Computed values

With VASP (PBE), we obtain for Pd on Pd(100) at +2% strain, at 370 K and 0.02 ML/s a terrace diffusion barrier of 0.761 eV, a downward interlayer diffusion barrier of 0.899 eV, a log10(island count per cm2) of 12.86, a fraction of the seed layer still exposed at 1 ML of 29.9 % and a proportion of atoms entering the seed by place exchange of 0.0 %.

With VASP (PBE), we obtain for a homoepitaxial Rh(100) film grown at 470 K and 0.01 ML/s a terrace diffusion barrier of 0.800 eV, a downward interlayer diffusion barrier of 1.03 eV, a log10(island count per cm2) of 12.53, a fraction of the seed layer still exposed at 1 ML of 31.4 % and a proportion of atoms entering the seed by place exchange of 0.0 %.